Simulation summary

P42/nmc tetragonal HfO2 containing 9.38% titanium on the metal sites, fully relaxed Hf29Ti3O64 supercell, one special quasi-random structure
functional: r2SCAN
remark: not checked against measurements; the tetragonal cell is distorted, and is tetragonal only on average
smallest of the three pseudocubic lattice parameters: 5.039 Å
median of the three pseudocubic lattice parameters: 5.058 Å
largest of the three pseudocubic cell lengths: 5.235 Å

P21/c ZrO2 with 3.12% of the cations replaced by Zn and 3.12% by W, fully relaxed Zr30ZnWO64 supercell, one special quasi-random structure
functional: r2SCAN+rVV10
average effective coordination number of Zn: 5.6
mean bond length around Zn: 2.134 Å
average effective coordination number of Zr: 6.7
mean bond length around Zr: 2.139 Å
average effective coordination number of W: 6.3
mean bond length around W: 1.971 Å

short-circuited SrRuO3/PbTiO3/SrRuO3 (001) capacitor with a tetragonal P4mm film and SrO-terminated electrodes, abrupt interfaces, cubic-phase perovskite SrRuO3 strained to match a single-domain, TiO2-terminated film of 17 cation planes
functional: HSE06 band edges on the r2SCAN+rVV10 line-up
remark: this method missed its lab check; sensitive to spin; carriers spilled into the film in r2SCAN+rVV10, so barriers and fields reflect a pinned band edge, not the interface
EC − EF at the interface that the polarisation points away from: 1.94 eV
φBn at the interface where P points from the film into the electrode: 0.47 eV
p-type Schottky barrier with polarisation pointing away from the interface: 0.88 eV
p-type SBH (polarization into the interface): 2.36 eV

aqueous cleavage of the Ga-O bond of [Ga(H2O)5-OH2]³⁺ by water, neat H₂O, water-exchange pathway, 3 added explicit H₂O
functional: ωB97M-V/C-PCM//B3LYP-D4
remark: this method missed its lab check; continuum solvation is poor at so high a charge; ωB97M-V's barriers on metals are below measured ones
effective activation Gibbs energy at 25 °C (maximum rise above the lowest preceding minimum, reactants included): 67.1 kJ mol⁻¹
log10(k_Eyring/s⁻¹) per bond at 25 °C in pure water: 1.0

a free-standing (010) film of 6 cation layers cut from monoclinic (P21/c) Hf0.5Zr0.5O2, Hf and Zr in alternate planes, with 1 HF taken up on each face per 27 Å² cell
functional: HSE06 on r2SCAN+rVV10 geometries
remark: this method missed its lab check; sensitive to the arrangement of H; the k-mesh can miss a band edge
ionization energy from the bulk VBM averaged over both surfaces: 8.59 eV

amorphous In-Ga-Zn-O (In:Ga:Zn = 3:1:1), O atom (bonded to 3 In and 1 Zn; 2.56 Å from the defect) at interstitial H (charge -1; as a hydroxyl; nearest metals In at 2.5 Å, Zn at 2.7 Å, In at 2.7 Å, In at 2.8 Å and In at 3.1 Å)
functional: HSE06 on r2SCAN geometries
remark: such values missed their lab check; a learned potential made the glass; it may ionize in a larger cell; metals trap two of the electrons, and in HSE06 such forms are almost never as stable as charge +1; includes a lasting rearrangement of the glass
C_Q(¹⁷O): 2.22 MHz

α-cristobalite SiO2(101) with a single-silanol density of 4.9 nm⁻², band of the skeletal bend at C bonded to Mo and O (mixed with the skeletal bend at Mo bonded to five C and O; the 2nd highest in wavenumber of 4 such; 3 modes per cell) at the reacting site after the step Mo(CO)6 → Mo(CO)5* + CO, slab model with a cell area of 1.6 nm²
functional: rev-vdW-DF2
remark: such values missed their lab check in r2SCAN+rVV10; the product may have lower forms
intensity-weighted band center in the harmonic approximation: 536 cm⁻¹

zinc-blende Si0.5Ge0.5 in F-43m, interstitial Cu atom (Cu_i), an ordered alloy, charge 0, spin 1/2, about Td symmetry, nucleus: Si with 4 Ge at 2.40 Å, 4.61 Å from the atom with the most spin, mean of 12 alike
functional: HSE06
remark: probably depends on the cell's size; the isotropic part lacks core polarization
²⁹Si HFC Axx (principal value of smallest magnitude): -1.82 MHz
middle principal silicon-29 HFC value by magnitude: -1.92 MHz
silicon-29 hyperfine interaction along the principal axis of strongest coupling: -5.04 MHz